intermediate of the gas-phase reaction MoO2Br2 + Si(NH2)3 → MoO2Br + SiBr(NH2)3, doublet, with both the old and the new bonds; second reactant: a molecular model of a K centre, which is a threefold Si with an unpaired electron; surface modeled: silicon nitride by r²SCAN-D4//ωB97X-D3(BJ) (remark: not checked against measurements) => ΔH(298 K) relative to separated reactants -140.8 kJ/mol
reactant complex of the gas-phase abstraction Ru(PhEt)(chd) + H → Ru(cyclo[C(CH2CH2)CHCHCHCHCH])(chd) + H2, doublet; PhEt: ethylbenzene, chd: 1,3-cyclohexadiene by ωB97M-V//ωB97X-D3(BJ) (remark: not checked against measurements) => ΔH(298 K) relative to separated reactants 2.5 kJ/mol
product complex of the gas-phase reaction Al(CH3CH(CH3)O)(CH3)2 + Si(OCH3)(OSiH3)3 → Al(CH3O)(CH3)2 + Si(OSiH3)3(OCH(CH3)2), singlet; second reactant: a molecular model of a methoxy group; surface modeled: silica by PW6B95-D3(BJ)//ωB97X-D3(BJ) (remark: not checked against measurements) => ΔH(298 K) relative to separated reactants -113.1 kJ/mol
an intermediate of the gas-phase ligand exchange Ni(tmeda)Cl2 + AlH3 → NiH(tmeda)Cl + AlH2Cl, triplet, with both the old and the new bonds; tmeda: tetramethylethylenediamine by PW6B95-D3(BJ)//ωB97X-D3(BJ) (remark: not checked against measurements) => ΔH(298 K) relative to separated reactants -143.0 kJ/mol
complex formed between MoO2Br2 and Si(OSiH3)3 in the gas phase before they react to yield MoOBr2 and Si(O)(OSiH3)3, doublet; second reactant: a molecular model of an E′ centre, which is a threefold Si with an unpaired electron; surface modeled: silica by PBE0-D3(BJ)//ωB97X-D3(BJ) (remark: not checked against measurements) => ΔH(298 K) relative to separated reactants -29.3 kJ/mol
pre-reaction complex of the gas-phase ligand exchange HfF4 + Zn(C2H5)2 → Hf(C2H5)F3 + Zn(C2H5)F, spin multiplicity 1 by PBE0-D3(BJ)//ωB97X-D3(BJ) (remark: not checked against measurements) => ΔH(298 K) relative to separated reactants -22.0 kJ/mol
the reactant complex of the gas-phase ligand exchange Ir(acac)(CO)2 + Al(C2H5)3 → Ir(C2H5)(CO)2 + Al(C2H5)2(acac), singlet; acac: acetylacetonate by PBE0-D3(BJ)//ωB97X-D3(BJ) (remark: not checked against measurements) => ΔH(298 K) relative to separated reactants -50.5 kJ/mol
pre-reaction complex of the gas-phase ligand exchange VOCl3 + Al(CH3)3 → VO(CH3)Cl2 + Al(CH3)2Cl, spin multiplicity 1 by PBE0-D3(BJ)//ωB97X-D3(BJ) (remark: not checked against measurements) => ΔH(298 K) relative to separated reactants -39.8 kJ/mol
product complex of the gas-phase ligand exchange Ta((CH3)3CN)(N(CH3)2)3 + Si2H6 → TaH((CH3)3CN)(N(CH3)2)2 + CH3N(CH3)SiH2SiH3, spin multiplicity 1 by ωB97M-V//ωB97X-D3(BJ) (remark: not checked against measurements) => ΔH(298 K) relative to separated reactants -7.7 kJ/mol
an intermediate of the gas-phase reaction Hf(CH3O)(MeCp)2(CH3) + Si(NH2)4 → Hf(MeCp)2(CH3)(NH2) + Si(NH2)3(OCH3), singlet, with both the old and the new bonds; second reactant: a molecular model of an amino group; surface modeled: silicon nitride by PW6B95-D3(BJ)//ωB97X-D3(BJ) (remark: not checked against measurements) => ΔH(298 K) relative to separated reactants -20.2 kJ/mol
reactant complex of the gas-phase oxidative addition Rh(EtCp) + SiH2Cl2 → Rh(SiH2Cl)(EtCp)Cl, S = 1 by PW6B95-D3(BJ)//ωB97X-D3(BJ) (remark: not checked against measurements) => ΔH(298 K) relative to separated reactants -134.2 kJ/mol
product complex of the gas-phase silylation Cu(hfac)(vtms) + SiH4 → Cu(SiH3)(vtms) + Hhfac, singlet; Hhfac: hexafluoroacetylacetone (enol), hfac: hexafluoroacetylacetonate, vtms: vinyltrimethylsilane, SiC5H12 by PBE0-D3(BJ)//ωB97X-D3(BJ) (remark: not checked against measurements) => ΔH(298 K) relative to separated reactants 105.5 kJ/mol
product complex of the gas-phase reaction H2O + Si(OH)3(Si(OH)3) → SiH(OH)3 + Si(OH)4, singlet; second reactant: a molecular model of an oxygen vacancy, which is an Si-Si bond; surface modeled: silica by r²SCAN-D4//ωB97X-D3(BJ) (remark: not checked against measurements) => ΔH(298 K) relative to separated reactants -182.6 kJ/mol
the reactant complex of the gas-phase oxidative addition Rh(CH2CHCH2)(CO) + HI → RhH(CH2CHCH2)I(CO), singlet by PBE0-D3(BJ)//ωB97X-D3(BJ) (remark: not checked against measurements) => ΔH(298 K) relative to separated reactants -86.7 kJ/mol
pre-reactive complex for the oxidative addition reaction PtCl2(CO) + HCl → PtHCl3(CO) in the gas phase, spin multiplicity 1 by ωB97M-V//ωB97X-D3(BJ) (remark: not checked against measurements) => ΔH(298 K) relative to separated reactants -88.7 kJ/mol
gas-phase adduct of RhCl3 with N2H4 preceding protonolysis to Rh(NH2NH)Cl2 and HCl, spin multiplicity 1 by ωB97M-V//ωB97X-D3(BJ) (remark: not checked against measurements; a ground state's spin is unsure) => ΔH(298 K) relative to separated reactants -190.7 kJ/mol
MoO2Br2···SiF2 reactant complex on the gas-phase insertion pathway to MoO2(SiBrF2)Br, spin multiplicity 1 by PW6B95-D3(BJ)//ωB97X-D3(BJ) (remark: not checked against measurements) => ΔH(298 K) relative to separated reactants -32.3 kJ/mol
post-reaction complex for the gas-phase ligand metathesis IrF6 + Al(CH3)2Cl → IrClF5 + Al(CH3)2F, S = 3/2 by r²SCAN-D4//ωB97X-D3(BJ) (remark: not checked against measurements; strong spin-orbit coupling is left out) => ΔH(298 K) relative to separated reactants -246.0 kJ/mol
product complex of the gas-phase protolysis Rh(C2H4)2Cp + CH3OH → Rh(C2H4)2(CH3O) + CpH, spin multiplicity 1 by PW6B95-D3(BJ)//ωB97X-D3(BJ) (remark: not checked against measurements) => ΔH(298 K) relative to separated reactants 98.9 kJ/mol
the reactant complex of the gas-phase reaction WCl5 + SiH(NH2)3 → WHCl4 + SiCl(NH2)3, doublet; second reactant: a molecular model of a hydride on nitride; surface modeled: silicon nitride by r²SCAN-D4//ωB97X-D3(BJ) (remark: not checked against measurements; strong spin-orbit coupling is left out) => ΔH(298 K) relative to separated reactants -112.3 kJ/mol
the product complex of the gas-phase ligand exchange MoI4 + AlH(CH3)2 → MoHI3 + Al(CH3)2I, triplet by PW6B95-D3(BJ)//ωB97X-D3(BJ) (remark: not checked against measurements) => ΔH(298 K) relative to separated reactants -111.1 kJ/mol
post-reaction complex for the gas-phase ligand metathesis BCl3 + AlH(CH3)2 → BHCl2 + Al(CH3)2Cl, spin multiplicity 1 by ωB97M-V//ωB97X-D3(BJ) (remark: not checked against measurements) => ΔH(298 K) relative to separated reactants -147.6 kJ/mol
the reactant complex of the gas-phase reaction Mo(MeCp)(CO)2(NO) + SiH(NH2)3 → MoH(CO)2(NO) + Si(NH2)3(cyclo[C(CH3)CHCHCHCH]), singlet; second reactant: a molecular model of a hydride on nitride; surface modeled: silicon nitride by ωB97M-V//ωB97X-D3(BJ) (remark: not checked against measurements) => ΔH(298 K) relative to separated reactants -20.6 kJ/mol
reactant complex of the gas-phase reaction Ru(tmm)(CO)2 + C6H5OH → RuH(OC6H5)(tmm)(CO)2, singlet; second reactant: a molecular model of a phenolic hydroxyl; surface modeled: an oxidised carbon mask, or a resist; tmm: trimethylenemethane by PW6B95-D3(BJ)//ωB97X-D3(BJ) (remark: not checked against measurements) => ΔH(298 K) relative to separated reactants -74.2 kJ/mol
gas-phase ligand-exchange intermediate (reactants MoCl4 + AlI3, products MoCl3I + AlClI2), S = 1, with both the original and the newly formed bonds by ωB97M-V//ωB97X-D3(BJ) (remark: not checked against measurements) => ΔH(298 K) relative to separated reactants -82.0 kJ/mol
reactant complex of the gas-phase oxygen transfer Ru(C6H6) + N2O → RuO(C6H6) + N2, S = 1 by r²SCAN-D4//ωB97X-D3(BJ) (ωB97X-V for some structures) (remark: not checked against measurements) => ΔH(298 K) relative to separated reactants -93.6 kJ/mol
reactant complex of the gas-phase ligand exchange Ru(C2H5)Cp(CO)2 + Al(CH3)2Cl → RuCpCl(CO)2 + Al(C2H5)(CH3)2, spin multiplicity 1 by PBE0-D3(BJ)//ωB97X-D3(BJ) (remark: not checked against measurements) => ΔH(298 K) relative to separated reactants -45.6 kJ/mol
the product complex of the gas-phase reaction Hf(CH3O)3Cp + HOSiH2OSiH2OH → Hf(OSiH2OSiH2OH)(CH3O)3 + CpH, singlet; path: direct proton transfer from the second OH; second reactant: a molecular model of a pair of neighbouring silanols; surface modeled: silica by r²SCAN-D4//ωB97X-D3(BJ) (remark: not checked against measurements) => ΔH(298 K) relative to separated reactants -84.3 kJ/mol
intermediate of the gas-phase ligand exchange Ir(EtCp)(chd) + AlCl3 → Ir(chd)Cl + Al(EtCp)Cl2, singlet, with both the old and the new bonds; chd: 1,3-cyclohexadiene by ωB97M-V//ωB97X-D3(BJ) (remark: not checked against measurements) => ΔH(298 K) relative to separated reactants -7.7 kJ/mol
product-side complex along the gas-phase abstraction path from MoO2Cl2 + SiCl3 to MoO2Cl + SiCl4, spin multiplicity 2 by ωB97M-V//ωB97X-D3(BJ) (remark: not checked against measurements) => ΔH(298 K) relative to separated reactants -93.8 kJ/mol
the reactant complex of the gas-phase ligand exchange PtCl2(CO)2 + SiH3N(CH3)2 → Pt(N(CH3)2)Cl(CO)2 + SiH3Cl, singlet by PBE0-D3(BJ)//ωB97X-D3(BJ) (remark: not checked against measurements) => ΔH(298 K) relative to separated reactants -28.3 kJ/mol
intermediate of the gas-phase ligand exchange Al(CH3CH(CH3)O)(CH3)2 + AlCl3 → Al(CH3CH(CH3)O)(CH3)Cl + Al(CH3)Cl2, spin multiplicity 1, containing both the breaking and the forming bonds by PBE0-D3(BJ)//ωB97X-D3(BJ) (remark: not checked against measurements) => ΔH(298 K) relative to separated reactants -124.0 kJ/mol